Simulation summary

compound & space group & method & B$_0$ [GPa] \\
\hline
Ti$_2$RuCu & P4mm, #99 & PET-OMat-S (machine-learned potential) & 152 \\